First-principles data

[LAK on r2SCAN geometries] 4H-SiC (P63mc) with Ti on 6.25% of the C sites (3.0×10²¹ cm⁻³), periodic array of neutral dopants, site beside 4 Si (quasi-cubic), at the undoped r2SCAN lattice, site symmetry m, no spin-orbit coupling (remark: not checked against measurements; the structure may be peculiar to so small a cell): calculated first moment of the second-lowest in-gap impurity band, measured from the VBM = 1.77 eV, calculated bottom of the second-lowest impurity band in the gap above the valence band edge = 1.65 eV, calculated highest energy of the second in-gap impurity band from the bottom above the top of the valence band = 2.05 eV, band filling of the second-lowest impurity band inside the gap = 100 %, Ti site projection of the second-lowest in-gap defect band = 46 %, projection onto Ti's neighbours of the second-lowest in-gap impurity band = 26 %
[r2SCAN ΔSCF] fluorite CaF2, Y(Ca)-v(F) associate, charge 0, atom: Y with 7 F at 2.29 to 2.50 Å, part of the defect (remark: such values missed their lab check, which had only other elements): Y 3d initial-state CLS vs. Y_Ca (q = +1) = -1.25 eV
[DFT-r2SCAN] amorphous In-Zn oxide (In:Zn = 1:5), O atom (bonded to 4 Zn; 3.11 Å from the defect) at an O vacancy holding one H (charge +1; as H on metal; the missing O was bonded to 1 In and 3 Zn; nearest metals Zn at 2.0 Å, Zn at 2.2 Å, In at 2.6 Å, Zn at 2.7 Å and Zn at 3.2 Å) (remark: not checked against measurements; a learned potential made the glass; without the cell's charged background, about 0.2 eV higher per unit of positive charge; with the core hole its sign may differ): initial-state contribution to the O 1s binding energy shift from the average over O atoms in the defect-free film = -0.23 eV, change in the atom's initial-state O 1s binding energy on introducing the defect = -0.01 eV
[r2SCAN ΔSCF on r2SCAN+rVV10 geometries] bare monoclinic HfO2(-111), C atom (bonded to 2 H, O and C; one of 4 alike) of intact adsorbed Si(OEt)4, coverage 0.76 per nm² (remark: its lab check passed, but had no case like this): C 1s binding energy (referenced to the vacuum level of the adsorbate-free surface, calibrated to one measured line) = 291.84 eV
[harmonic transition-state theory on RPBE//rev-vdW-DF2] reaction MoCp2Cl2* + Al(CH3)3* → MoCp2Cl* + Al(CH3)3Cl* on Mo(110) (remark: a pose with a barely broken bond is lower; an adsorbate's ring lies on the surface, and has nearly left its metal; the barrier may be far too high, as the path may not begin at the reactant's lowest pose; only an estimate, as no saddle converged): log10 of the reverse rate constant in s⁻¹ at 300 °C, per site at unit coverages = -9.7
[DFT-r2SCAN] amorphous In-Ga-O with In:Ga = 2:1, O atom (bonded to 2 In and 1 Ga; 3.74 Å from the defect) at interstitial H (charge +1; as a hydroxyl; nearest metals In at 2.5 Å, In at 2.6 Å, In at 2.8 Å, Ga at 2.8 Å and In at 3.1 Å) (remark: not checked against measurements; a learned potential made the glass; without the cell's charged background, about 0.2 eV higher per unit of positive charge; with the core hole its sign may differ): initial-state contribution to the O 1s binding energy shift from the average over O atoms in the defect-free film = 0.22 eV, change in the atom's initial-state O 1s binding energy on introducing the defect = 0.21 eV
[rev-vdW-DF2] AlCl3 adsorbed on an aluminum-terminated Al3Ta(110) slab precovered with 8.6 chlorine atoms per nm², 1.4 nm² cell (remark: the surface itself rearranges; the layer rearranges into a higher form than its reference, and a lower one may exist; an adsorbed state may be short-lived; the layer has a lower arrangement that the search missed; may include a further rebuilding of the surface): ΔΦ_ads = 0.34 eV, largest harmonic frequency of the adsorbed species = 530 cm-1
[HSE06 ΔSCF on r2SCAN geometries] amorphous Ga-Zn-O with Ga:Zn = 5:1, O atom (neighbours Ga at 1.80 Å (which has 4 O), Ga at 1.84 Å (3 O); 3.79 Å from the defect) at an O vacancy holding one H (charge -1; as H on metal; the missing O was bonded to 3 Ga; nearest metals Ga at 1.9 Å, Ga at 2.0 Å, Ga at 2.5 Å, Ga at 2.9 Å and Zn at 3.0 Å) (remark: not checked against measurements; a learned potential made the glass; metals trap two of the electrons; includes a lasting rearrangement of the glass; without the cell's charged background, about 0.2 eV higher per unit of positive charge): O 1s BE shift vs. mean O BE of the defect-free film = -1.65 eV
[DFT-r2SCAN] a-In–Ga–Zn–O with cation ratio In:Ga:Zn = 5:1:3, O atom (bonded to 4 In; 2.78 Å from the defect) (the higher in shift of 2 such) at an O vacancy (charge 0; the missing O was bonded to 4 In; nearest metals In at 1.8 Å, In at 1.9 Å, In at 1.9 Å, In at 3.6 Å and In at 3.7 Å) (remark: not checked against measurements; a learned potential made the glass; with the core hole its sign may differ): initial-state contribution to the O 1s binding energy shift from the average over O atoms in the defect-free film = 0.41 eV, change in the atom's initial-state O 1s binding energy on introducing the defect = 0.18 eV
[optB88-vdW//rev-vdW-DF2] CH3C(CH2)NC(CH3)NCH(CH2)CH2/NiAl(100) (Al-terminated) (remark: the same calculation in rev-vdW-DF2 missed its lab check): formation energy (gas-phase references: CH4, NH3, H2) = 4.17 eV
[DFT-r2SCAN] a-In–Ga–Zn–O with cation ratio In:Ga:Zn = 1:1:2, 11 O atoms (those within 4 Å of the defect) at an O vacancy holding one H (charge +1; as H on metal; the missing O was bonded to 2 In and 2 Zn; nearest metals Zn at 1.7 Å, In at 2.2 Å, In at 2.5 Å, Zn at 2.7 Å and Ga at 3.2 Å) (remark: not checked against measurements; a learned potential made the glass; without the cell's charged background, about 0.2 eV higher per unit of positive charge): average O 1s XPS binding-energy shift (initial-state approximation, referenced to the same atoms without the defect) = 0.15 eV
[DFT-HSE06] H interstitial near the Si(001) interface with HfO2, 0.7 Å into the amorphous HfO2 from interface 1, the upper (001) face of Si against HfO2, bonded to 1 O at charge +1, bonded to 1 Hf + 1 Si at charge -1 (remark: one site in one model; a metastable level; its rebonding leaves an atom further out short of a bond; this method missed its lab check; includes rebonding): vertical (Franck–Condon) transition level from charge state 0 to -1, above E_V of Si = 1.03 eV, relaxation energy after the vertical transition from charge 0 to -1 = 0.99 eV, ΔQ (0/-1) = 8.4 amu^½ Å
[DFT-HSE06] monoclinic Ga2O3, Li(Ga)-Ti(Ga) associate, charge +1, spin 1, on the Ga site with 4 O at a mean 1.84 Å and the Ga site with 6 O at a mean 2.00 Å, about C1 symmetry, nucleus: O with 2 Ga at 1.89 to 2.01 Å and 1 Li at 1.93 Å, with the most spin: PAW-sphere p spin population of the atom = 0.666 electrons
[harmonic transition-state theory on RPBE//rev-vdW-DF2] the reaction SiH2Cl2* → SiHCl2* + H* on Ni/Si-terminated NiSi(111) precovered with 1.9 Me-amd per nm², 1.54 nm² cell, Me-amd: N,N'-dimethylacetamidinate (remark: the barrier may be too high, as the path starts above the reactants' lowest state; the layer rearranges into a higher form than its reference, and a lower one may exist; the search may have missed a lower arrangement of the layer; the saddle is mainly another motion than the bond's breaking): decadic logarithm of the reactive sticking coefficient at 300 °C in the absence of blocking by the layer = -5.7
[r2SCAN+rVV10] TiN(111), with a full layer of NH in the places of the next N, reaction N-H* + TiF4 → N-TiF3* + HF (first ligand exchange), 0.93 nm² cell (remark: the saddle covers only a later part of the step): zero point energy correction to the activation barrier from the path's start = -0.05 eV, ZPE correction to the transition state energy, referenced to the separated reactants = 0.01 eV
[r2SCAN+rVV10] a 6-atom Mg cluster on bare InP(110), lowest form found, unreacted with the surface (remark: this method missed its lab check; a larger cell may hold a lower, longer shape; rests on an intact structure that is metastable against reacting with the surface; the flat form isn't level): energy to split into supported clusters of 4 and 2 atoms = 1.19 eV
[optB88-vdW//rev-vdW-DF2] reaction Al(CH3CH(CH2)CH3)2(iPr-amd)* → Al(CH3CH(CH2)CH3)2* + iPr-amd* on Al-terminated Ni2Al3(10-11), iPr-amd: N,N'-diisopropylacetamidinate (remark: the same calculation in rev-vdW-DF2 missed its lab check; the barrier may be far too high, as the path may not begin at the reactant's lowest pose): forward activation barrier from the adsorbed reactant = 0.66 eV, energy of the activated complex relative to the reactant in the gas phase = -1.18 eV
[r2SCAN on HSE06 geometries] zinc-blende GaP (No. 216), O(P)-Si(Ga) associate, charge -1, spin 1/2, about C1 symmetry, nucleus: Ga with 4 P at 2.37 to 2.39 Å, 7.09 Å from the atom with the most spin (remark: this charge is never the stable one; the isotropic part lacks core polarization; in a test radical the isotropic part was over 25% off the all-electron value): isotropic hyperfine parameter a(⁶⁹Ga) = 214 MHz, dipolar hyperfine coupling T(⁶⁹Ga) (A∥ = A_iso + 2T) = 7.01 MHz
[DFT-r2SCAN] a-In–Ga–Zn–O with cation ratio In:Ga:Zn = 5:1:6, Zn atom (bonded to 4 O; 3.74 Å from the defect) (the lower in coupling of 2 such) at interstitial H (charge -1; as a hydroxyl; nearest metals Zn at 2.5 Å, Zn at 2.6 Å, Ga at 2.7 Å, In at 2.7 Å and In at 2.8 Å) (remark: such values missed their lab check; a learned potential made the glass; it may ionize in a larger cell; metals trap two of the electrons, and in HSE06 such forms are almost never as stable as charge +1; includes a lasting rearrangement of the glass; the sign means little, as η is near 1): ⁶⁷Zn quadrupole coupling C_Q (eQV_zz/h) = 24.6 MHz, asymmetry η_Q of the quadrupole coupling tensor = 0.92
[rev-vdW-DF2] SiH2I2 on Ru/Si-terminated RuSi(110) (CsCl type) with 12.3 F/nm² precoverage, 0.97 nm² cell (remark: this method missed its lab check on clean surfaces; the surface itself rearranges; the layer rearranges into a lower form than its reference; an adsorbed state may be short-lived; it may split as it lands; the layer has a lower arrangement that the search missed; may include a further rebuilding of the surface): adsorption energy E_ads (negative = bound) = -0.65 eV
[RPBE//rev-vdW-DF2] CNH2 on (110)-oriented tetragonal MoSi2 with a mixed Mo/Si terminating layer (remark: the same calculation in rev-vdW-DF2 missed its lab check): formation energy (gas-phase references: CH4, NH3, H2) = 1.65 eV
[rev-vdW-DF2//r2SCAN+rVV10] Ge(100)-(2×1), with one H on each dimer atom, after replacing 4.7 H per nm² by Cl, removal of one surface atom as GeCl4(g), 1.28 nm² cell (remark: not checked against measurements; an upper bound): removal energy of the most easily removed site found, with surface species providing any ligands = 3.91 eV
[TASK] an O vacancy with added S near the interface of SiO2 on the polar faces of 4H-SiC, 0.9 Å into the amorphous SiO2 from interface 1, the Si face, (0001), of 4H-SiC against SiO2 (remark: one site in one model; one charge is only metastable; the same calculation in HSE06 missed its lab check): ε(+1/0) − E_VBM, 4H-SiC = -0.56 eV
[DFT-HSE06] a Ga vacancy near the interface of Si3N4 on the polar faces of Al0.25Ga0.75N, 5.8 Å into the Al0.25Ga0.75N from interface 1, the metal face, (0001), of Al0.25Ga0.75N against Si3N4, at a site bonded to 4 N (remark: one site in one model): total spin magnetisation in charge state 0 = 3 μB, shortest N–N internuclear distance across the vacancy with defect charge q = 0 = 3.41 Å, largest atomic Hirshfeld spin population, on N, charge state 0 = 0.66 μB